Computed values

r²SCAN run on Mn-Rh-Ir-Pd compound Mn₅RhIr₄Pd in P4/mmm (remark: the magnetic order is undecided) finished: net spin moment = 0.00 μB/atom
r²SCAN+rVV10 run on Ca2Y2Te5 in P-3m1 finished: net spin moment = 0.00 μB/atom
r²SCAN+rVV10 run on cesium iridium arsenide (CsIr₂As₂) in I4/mmm finished: net spin moment = 0.00 μB/atom
HSE06 run on hafnium tin oxide (Hf₃Sn₇O₂₀) in P2/m finished: net spin moment = 0.00 μB/atom